Simulation summary

| Crystal | Symmetry | Case | Method | Remark | Result |
|---|---|---|---|---|---|
| clean (100) surface of TiN | - | reaction [C4H7O]* + Mo(cht)(CO)3 → [C4H7O]Mo(cht)(CO)2* + CO (Mo(cht)(CO)3 = tricarbonyl(cycloheptatriene)molybdenum) at a full inhibitor layer of butanal (bound by butanal → C4H7O* + ½ H2; 5.6 per nm²), less one molecule per cell,, surface cell area 1.78 nm², p = 10 Pa | transition-state theory on rev-vdW-DF2//r²SCAN+rVV10 | not checked against measurements; a spectator ligand has slipped on or left its metal; from a constrained structure, not a true saddle; its electronic state is in doubt; the separated products may be too high; with estimated vibrations | log10 of the net rate per site in s⁻¹ at 150 °C, ignoring competing reactions -23.1; log10 of the net rate per site in s⁻¹ at 250 °C, ignoring competing reactions -19.2; log10 of the net rate per site in s⁻¹ at 350 °C, ignoring competing reactions -16.6 |
| WO₂Cl₂* + H* → WO₂Cl* + HCl* step on the (110) surface of W | - | - | rev-vdW-DF2 | this method puts whole depositions too far uphill; a pose with a barely broken bond is lower | energy change of the surface reaction, each species adsorbed on its own 1.70 eV |
| a parallel bilayer of CdI2-type ZnCl2 on H-MoTe2 in AbA BcA stacking | - | sites lettered from the bottom, anions in capitals, strained to a common lattice | r²SCAN+rVV10 | not checked against measurements | E_VBM(K) − E_vac (top side) -4.951 eV; proportion of the valence-band-edge state localised in layer 1 from the bottom 100 %; proportion of the valence-band-edge state localised in layer 2 from the bottom 0.00 %; CBM at K vs. vacuum (top surface) -3.750 eV; layer 1 contribution to the CBM (layers counted from the bottom) 100 %; layer 2 contribution to the CBM (layers counted from the bottom) 0.00 % |
| an O vacancy in amorphous In-Ga oxide (In:Ga = 3:1) | - | 180-atom sample no. 6 | HISS + transition-state theory with r²SCAN prefactors | a learned potential made the glass; not checked against measurements; corrected for the glass's own relaxation | activation energy for defect diffusion (charge +2, 100–400 °C) 1.32 eV; log10 of the diffusion pre-exponential factor D0 in cm²/s, charge state +2, 100 to 400 °C -1.1 |
| Ag | Fm-3m | in shear on (110) along [1-10], other stresses relaxed | GGA-PBEsol | - | true shear stress at a shear strain of 1.4% 0.25 GPa; true shear stress at a shear strain of 3.5% 0.61 GPa; true shear stress at a shear strain of 7% 1.13 GPa; true shear stress at a shear strain of 10.5% 1.50 GPa; true shear stress at a shear strain of 12.2% 1.61 GPa; true shear stress at a shear strain of 14% 1.66 GPa |
| L12 VIr₃ | - | relaxed using the r2SCAN functional | LAK | - | specific Sharvin conductance, (001) plane 0.688 ×10¹⁵ S/m²; specific Sharvin conductance, (110) plane 0.665 ×10¹⁵ S/m²; specific Sharvin conductance, (111) plane 0.680 ×10¹⁵ S/m² |
| the gas-phase ion-pair formation e⁻ + MoCl(CO)2 → MoCl(CO)⁻ + CO⁺ + e⁻ | - | - | ωB97M-V//ωB97X-D3(BJ) | not checked against measurements; a ground state's spin is unsure | thermodynamic energy threshold E_thr at 0 K 14.08 eV |
| bare (111)-oriented gold surface | - | ordered monolayer of the carboxylic acid C13H26O2 (R-COOH → RCOO* + ½ H2, R = dodecyl), packing density 5.49 molecules/nm², 2 per supercell | r²SCAN+rVV10 on rev-vdW-DF2 geometries | this kind of calculation missed its lab check; such changes were mostly too negative; without the herringbone reconstruction | ΔWF upon coating -0.87 eV |
| silicon (Si) | - | B in an interstitial position, charge 0, spin 1/2, about Cs symmetry, nucleus: B with 4 Si at 1.98 to 2.14 Å, part of the defect and with the most spin | DD-PBE0 on HSE06 geometries | this charge is never the stable one | ¹¹B isotropic HFCC 29.6 MHz; dipolar hyperfine coupling T of ¹¹B (A∥ = a_iso + 2T) 19.3 MHz; boron-11 quadrupole coupling constant (QCC) -1.23 MHz; site spin magnetisation (Voronoi-cell integration) 0.322 electrons |
| 4H-SiC(0001), with one H on each top Si atom | - | etch step (*C)3SiH + CF3(g) → (*C)3Si• + CHF3(g) (CF3• taking H), 0.98 nm² cell | transition-state theory on HSE06-D3(BJ)//r²SCAN+rVV10 with a ωB97M-V cluster correction | r2SCAN+rVV10 missed its lab check on barriers; on the hexagonally stacked one of this polytype's two terraces; semilocal DFT tends to lower or remove radicals' barriers | log10(r/s⁻¹) for barrier crossing per vacant site from the gas at 1 Torr and 25 °C 1.3; log10(r/s⁻¹) for barrier crossing per vacant site from the gas at 1 Torr and 250 °C 1.8; log10(r/s⁻¹) for barrier crossing per vacant site from the gas at 1 Torr and 600 °C 2.4; log₁₀ of the surface reaction rate constant k (s⁻¹) from the adsorbed state at 25 °C 9.6; log₁₀ of the surface reaction rate constant k (s⁻¹) from the adsorbed state at 250 °C 10.8 |
| a-InGaZnO₄ (low density, 5.24 g/cc) | - | O atom (bonded to 2 In and 2 Ga; to 2 In and 1 Ga without the defect; 3.18 Å from the defect) at interstitial H (charge -1; as a hydroxyl; nearest metals Ga at 2.4 Å, Zn at 2.8 Å, In at 2.9 Å, Ga at 3.0 Å and Ga at 3.2 Å) | r²SCAN | not checked against measurements; a learned potential made the glass; it may ionize in a larger cell; metals trap two of the electrons, and in HSE06 such forms are almost never as stable as charge +1; includes a lasting rearrangement of the glass; without the cell's charged background, about 0.2 eV higher per unit of positive charge; with the core hole its sign may differ | ΔEB(O 1s, initial state) with respect to the pristine-film O average 0.03 eV; initial-state ΔBE(O 1s) vs. the same atom without the defect 0.11 eV |
| Si-terminated IrSi(011) bearing a SiCl adlayer (axes b < a < c) | - | in-plane cell area 1.57 nm² | r²SCAN+rVV10//rev-vdW-DF2 | not checked against measurements; at best metastable in rev-vdW-DF2 | average formation energy per adsorbate at a coverage of 8.9 nm⁻², relative to gas-phase SiH₄, HCl and H₂ -1.63 eV |
| interstitial H in a TiN(001)/m-ZrO₂(010)/TiN(001) stack | - | electrode side of interface 2, 3.6 Å from the interface, 9.2×10¹³ /cm² | HSE | one site in one model; not checked against measurements | defect formation energy, EF set by the metal electrode, μ from the total energy of the H₂ molecule 2.26 eV |
| AlCl₃(NH₃) → AlCl₃ + NH₃ (gas phase) | - | - | B2GP-PLYP-D3(BJ)//ωB97X-D3(BJ) | not checked against measurements | D_0 1.59 eV |
| H out-diffusion at the Ir(111) surface | - | least strongly bound atom of the H adlayer (15.5 nm⁻², 9 per cell), from its lowest-energy site within 2.15 Å below the surface to its lowest-energy adsorption site, other adatoms remaining on the surface | RPBE on rescaled rev-vdW-DF2 geometries | not checked against measurements; a lower route may have been missed | overall ΔE‡ (no ZPE correction) 0.00 eV |
| amorphous SiO2 of ordinary density, built by bond switching | - | reaction Si-O + H2O → Si-OH + H-O of one molecule with one Si-O bond, at one 1.62 Å bond picked for a low transition state, with the attacked Si bonded to 4 O, and the leaving O to 2 Si at an angle of 122° to the bond | rev-vdW-DF2 on r²SCAN+rVV10 geometries | not checked against measurements; the glass is a bond-switching model | energy of the pre-reaction complex relative to the gas-phase molecule and the bare glass -0.51 eV |
| monoclinic ZrO2 | P21/c | Si on Zr's site, net spin 0 μB at charge 0 and 1 μB at charge -1, in a metastable form at charge 0 | r²SCAN | such values missed their lab check | lattice relaxation energy in charge state 0, starting from the relaxed structure of charge state -1 1.86 eV; SHR in charge state 0, from the geometry of charge state -1 40; effective phonon energy at charge 0, 0/-1 configuration coordinate 43 meV; effective phonon energy at charge -1, 0/-1 configuration coordinate 25 meV |
| hydrogenated amorphous SiCN with 39 atomic percent hydrogen (simulated as Si₃₆N₂₂C₂₈H₅₄) | - | reaction Si-C + NH3 → Si-NH2 + H-C of one molecule with one Si-C bond, attack at the Si of one SiN1C3 unit, 1.85 Å bond taken as typical, leaving C attached to 1 H and 3 Si at 104°, 111° and 116° to this bond | r²SCAN+rVV10 | barely checked against measurements; the glass is a bond-switching model; probably about 0.2 eV too low, to judge by coupled cluster on molecules | transition-state energy relative to the gas-phase molecule and pristine glass 3.21 eV; E_act with respect to the molecule's most favorable state next to the bond 3.59 eV |
| thermal ALD of Mo on Mo(110) from MoOCl4, then N2H4 | - | doses: 10 Pa for 2 s then 100 Pa for 10 s, with 5 s purges | a mean-field microkinetic model on rev-vdW-DF2 (worse than guessing on published processes) | this model missed its lab check; saturation is unsure, as dense layers rebuild the surface; no growth of Mo, with solid MoO2 favoured; that may be false, as this functional puts deposition too far uphill | net growth per cycle (GPC) of Mo at 200 °C 0.00 atoms/nm²; net growth per cycle (GPC) of Mo at 300 °C 0.00 atoms/nm²; net growth per cycle (GPC) of Mo at 400 °C 0.00 atoms/nm² |
| the reaction CH3C(O)2CHC(CH3)O* → acac* + O* on Rh(111) | - | acac: acetylacetonate | r²SCAN+rVV10//rev-vdW-DF2 | not checked against measurements; the slab's lower magnetic state isn't used | energy change of the surface reaction, each species adsorbed on its own -0.98 eV |
| wurtzite AlN doped with 50% Er on the cation sites | - | fully relaxed Al₂₄Er₂₄N₄₈ supercell, one special quasi-random structure | GGA-PBEsol | the same calculation in r2SCAN+rVV10 missed its lab check | square of the thickness-mode electromechanical coupling factor kt 25.2 % |
| gas-phase reaction Co(MeCp)(C4H6) → Co(MeCp) + butadiene | - | C4H6: butadiene | a collision-limit estimate on r²SCAN-D4//PBE0-D3(BJ) | not checked against measurements | maximum possible log10 k∞ at 200 °C, k∞ in s⁻¹ -14.0; maximum possible log10 k∞ at 300 °C, k∞ in s⁻¹ -7.9; maximum possible log10 k∞ at 400 °C, k∞ in s⁻¹ -3.6 |
| Dy2O3 | Ia-3 | interstitial Li | HSE | - | dNN(Li–O) at q = +1 1.83 Å; dNN(Li–O) at q = 0 1.81 Å |
| Ru(0001) with 4.0 F/nm² on the terrace | - | etch step *RuO2F + *F → RuO2F2(g) (the Ru is an adatom, and takes F from the terrace), surface area of 1.01 nm² per cell | rev-vdW-DF2//r²SCAN+rVV10 | not checked against measurements; its electronic state is in doubt; the path was followed in a higher electronic state | ΔE to the adsorbed final state, prior to desorption 0.54 eV; desorption energy of the gaseous reaction product 4.44 eV |
| β-ZrF₄(100) surface | - | reaction ZrI2* + 2 F* → Zr vacancy + ZrF2I2(g) at a top Zr atom (originally bonded to 6 F), surface area of 1.54 nm² per cell | HSE06-D3(BJ)//r²SCAN+rVV10 | not checked against measurements | desorption energy of the volatile etch product 3.08 eV |
| cyclo[C(CCH)CCHCHCH]* → cyclo[C(CC)CCHCHCH]* + H* on Al/Ir-terminated IrAl(110) | - | - | rev-vdW-DF2 | this method missed its lab check | reaction barrier measured from the adsorbed reactant 1.35 eV |
| octafluorocyclobutane adsorbed on a free monolayer of h-BN | - | coverage 0.74 per nm², intact | r²SCAN+rVV10 | - | E_def(surface) 0.00 eV; deformation energy of the adsorbate 0.01 eV; adsorbate-surface interaction energy relative to the deformed fragments -0.34 eV; nonlocal dispersion contribution to the adsorption energy -0.25 eV |
| monoclinic gallium oxide | - | C-on-O substitution, O site (CN = 3, incl. 2 Ga_tet), net charge +4, off-site C after relaxation, interstitial-vacancy-pair-like, excl. free-carrier scattering, defect conc. 1E20/cm3 | HSE06 (partly with r²SCAN force constants) + T-matrix and Boltzmann transport | the same calculation in r2SCAN missed its lab check on dopants that give free carriers; the defect's scattering is probably a little low; rough, as an atom is too loosely held to be harmonic | mean phonon-defect scattering rate τ⁻¹ at a frequency of 1.5 THz 78 ns⁻¹; mean phonon-defect scattering rate τ⁻¹ at a frequency of 2 THz 120 ns⁻¹; mean phonon-defect scattering rate τ⁻¹ at a frequency of 3 THz 260 ns⁻¹; mean phonon-defect scattering rate τ⁻¹ at a frequency of 4 THz 260 ns⁻¹; mean phonon-defect scattering rate τ⁻¹ at a frequency of 6 THz 220 ns⁻¹ |
| β-Si₃N₄(0001) slab capped with 6.0 NH₂/nm² and 6.0 NH/nm² | - | etch step (*N)2(*NH)SiF + HF(g) → (*N)2SiF2···*NH2 (HF adding across the Si-N back bond (to *NH); biaxially strained by +2%), simulation cell of 1.56 nm² | r²SCAN+rVV10 | charges from the smooth valence density | Bader charge of the reacting Si atom at the transition state 3.12 e; Bader charge of the reacting N atom at the transition state -1.89 e; Bader charge of the reacting F atom at the transition state -0.83 e; Bader charge of the reacting H atom at the transition state 0.57 e |
| amorphous In-Ga-Zn oxide (In:Ga:Zn = 1:1:2) | - | O atom (bonded to 1 In and 2 Ga; 2.79 Å from the defect) at an O vacancy (charge 0; the missing O was bonded to 1 In, 1 Ga and 2 Zn; nearest metals Ga at 1.7 Å, Zn at 1.7 Å, In at 1.8 Å, Zn at 2.3 Å and In at 3.4 Å) | LAK on r²SCAN geometries | such values missed their lab check; a learned potential made the glass; the sign means little, as η is near 1 | C_Q(¹⁷O) -4.57 MHz |
| CH₃NCH* → CH₃NC* + H* on the Al-terminated RuAl(100) surface | - | - | RPBE//rev-vdW-DF2 | - | reaction barrier measured from the adsorbed reactant 1.23 eV |
| Al(hfac)(CH3)2 adsorbed on Al-terminated θ-CuAl2(001) | - | hfac: hexafluoroacetylacetonate | rev-vdW-DF2 | this method missed its lab check on binding energies | ΔG of adsorption at 200 °C and a pressure of 10 Pa, harmonic adsorbate model -0.92 eV; ΔG of adsorption at 300 °C and a pressure of 10 Pa, harmonic adsorbate model -0.59 eV; ΔG of adsorption at 400 °C and a pressure of 10 Pa, harmonic adsorbate model -0.26 eV |